{"formula": "La3YIr2", "sg": "C2/m", "xc": "r2SCAN", "resistivity times mean free path along worst axis [×10⁻¹⁶ Ω m²]": 38.8, "spin polarisation of current [%]": -2}
{"formula": "monoclinic Pb2(SO4)F2", "sg": "C2/c, #15", "xc": "r²SCAN shifted to the HSE06 gap", "refractive index at 589 nm (along b)": 1.90, "refractive index at 589 nm (along c)": 1.90, "refractive index at 589 nm (perpendicular to the bc plane)": 1.92, "experiment": "refractive index = 1.897 (grandreefite, single crystal, at 589 nm, greatest principal value)"}
{"formula": "monoclinic Ba6Ge2NF", "sg": "P21/c, #14", "xc": "r²SCAN+rVV10", "formation energy [eV per atom]": -1.2}
{"formula": "CuNb4Te2Se6", "sg": "C2/m", "xc": "HSE06", "computed band gap [eV]": 0.0}
{"formula": "Ti6C2O", "sg": "P42/mnm", "xc": "r2SCAN", "shear modulus [GPa]": 120, "Young's modulus [GPa]": 300, "Poisson ratio": 0.24, "density [g/cm³]": 4.73, "hydrostatic bulk modulus [GPa]": 195, "universal anisotropy index": 0.34}
{"formula": "ZrPdZn", "sg": "Immm", "xc": "r2SCAN", "states at the Fermi level per eV per atom of its element (Zr 4d)": 1.02, "states at the Fermi level per eV per atom of its element (Pd 4d)": 0.18, "states at the Fermi level per eV per atom of its element (Zn 3d)": 0.009}
{"formula": "BaAg2Te2Se6", "sg": "P-1", "xc": "r²SCAN+rVV10", "distance to the next valence band [eV]": 0.27}
{"formula": "cubic Cs2RhBr6", "sg": "Fm-3m, #225", "xc": "r²SCAN+rVV10", "site moments (Rh) [μB]": 0.59, "site moments (Br) [μB]": 0.04}
{"formula": "tetragonal Li3BN2", "sg": "P42/mnm, #136", "xc": "r2SCAN", "bulk modulus [GPa]": 75}
{"formula": "orthorhombic SrPdSn", "sg": "Pnma, #62", "xc": "r2SCAN", "unscreened plasma energy of free electrons [eV]": 3.37, "least unscreened plasma energy over polarisations [eV]": 2.90, "lowest plasmon [eV]": 11.74, "plasmonic quality −ε1/ε2 at 633 nm": 0.13, "sunlight absorbed by an opaque piece [%]": 44, "daylight through a 10 nm film [%]": 38}
{"formula": "W3Mo8", "sg": "C2/m", "xc": "r2SCAN", "nearest neighbours (Mo–Mo) [Å]": 2.73, "nearest neighbours (W–Mo) [Å]": 2.73}
{"formula": "SrPd6Pt6", "sg": "Immm", "xc": "r2SCAN", "field gradient Vzz (Sr) [×10²¹ V/m²]": 0.53, "field gradient's asymmetry (Sr)": 0.27, "quadrupole coupling size (Sr) [MHz]": 3.91, "highest NQR line (Sr) [MHz]": 0.647}
{"formula": "CoNi2", "sg": "I4/mmm", "xc": "r2SCAN", "net magnetic moment [μB per atom]": 1.1}
{"formula": "monoclinic C13H14N2O4", "sg": "P21, #4", "xc": "r²SCAN+rVV10", "mean Bader charge (C) [e]": 0.44, "mean Bader charge (H) [e]": 0.13, "mean Bader charge (O) [e]": -1.23, "mean Bader charge (N) [e]": -1.30}
{"formula": "monoclinic Y3Ni2Sn4", "sg": "C2/m, #12", "xc": "r2SCAN", "mean interband ε2 from 800 to 2500 nm": 26}
{"formula": "Hf2Pt2CuZn", "sg": "Ibam", "xc": "r2SCAN", "formation energy [eV per atom]": -0.8}